With r2SCAN, we obtain for Zr3InN (No. 12) an interband ε2 (0.5 eV) of 59, an interband ε2 (0.75 eV) of 38, an interband ε2 (1 eV) of 32, an interband ε2 (1.25 eV) of 29, an interband ε2 (1.5 eV) of 25 and an interband ε2 (2 eV) of 20. Calculations on Sr4Zr4O11 (No. 6) with r2SCAN shifted to the HSE06 gap yield a theoretical onset above band gap of 0.11 eV, an onset of direct absorption at 10 per μm of 1.99 eV, a direct absorption at 589 nm of 11 per μm and an efficiency of an ideal solar cell 0.5 μm thick by direct absorption of 21.9 %. With r2SCAN+U+rVV10, we obtain for CdI2-type VI2 an electron mass (in the ab plane) of 2.0 m_e and an electron mass (along c) of 26 m_e. With r2SCAN, we obtain for Zr4W3 (No. 191) a volume of 19.7 Å³ per atom.